{"compound": "amorphous Al2O3 with 7.2 F per nm²", "system": "Al atom (bonded to 2 C, and to F of the surface) of intact adsorbed AlMe3, coverage 0.90 per nm²", "method": "HSE06 ΔSCF on r2SCAN+rVV10 geometries", "remark": "not checked against measurements; one small patch, and a learned potential made the glass; the surface is metastable, as it has a lower form; partly dissociated, with a bond stretched by over 18%; at best metastable, as a reacted form is lower; a bond of the surface opens", "Al 2p3/2 BE shift from Al bound to 3 C in gas-phase TMA [eV]": 1.39}